Calculated properties

At the a learned potential, quasi-harmonic to first order, on a structure that the potential relaxed and DFT didn't level, Au5Pd3 (P-6m2, hexagonal) shows a MLIP-predicted CLTE at room temperature, averaged over the three axes of 11.9 ppm/K, an average coefficient of linear thermal expansion between 300 and 1000 K from a machine-learned interatomic potential of 12.1 ppm/K, a Grüneisen parameter γ at room temperature (MLIP) of 2.58, a constant-volume temperature derivative of pressure at room temperature from a machine-learned force field of 6.51 MPa/K, an axial thermal expansivity along a at room temperature using a machine-learned force field of 13.2 ppm/K and a b-axis CTE at room temperature (ML potential) of 13.2 ppm/K.

According to a learned potential, quasi-harmonic to first order, on a structure that the potential relaxed and DFT didn't, GaHf2Sb3 (P-4m2, tetragonal) has a MLIP-predicted CLTE at room temperature, averaged over the three axes of 10.9 ppm/K, an average coefficient of linear thermal expansion between 300 and 1000 K from a machine-learned interatomic potential of 11.2 ppm/K, a Grüneisen parameter γ at room temperature (MLIP) of 1.83, a constant-volume temperature derivative of pressure at room temperature from a machine-learned force field of 3.35 MPa/K, an axial thermal expansivity along a at room temperature using a machine-learned force field of 12.7 ppm/K and a b-axis CTE at room temperature (ML potential) of 12.7 ppm/K.

According to a learned potential, quasi-harmonic to first order, on a structure that the potential relaxed and DFT didn't, Ti4ON4 (I4/m, tetragonal) has a MLIP-predicted CLTE at room temperature, averaged over the three axes of 7.9 ppm/K, an average coefficient of linear thermal expansion between 300 and 1000 K from a machine-learned interatomic potential of 9.5 ppm/K, a Grüneisen parameter γ at room temperature (MLIP) of 1.98, a constant-volume temperature derivative of pressure at room temperature from a machine-learned force field of 5.85 MPa/K, an axial thermal expansivity along a at room temperature using a machine-learned force field of 9.1 ppm/K and a b-axis CTE at room temperature (ML potential) of 9.1 ppm/K.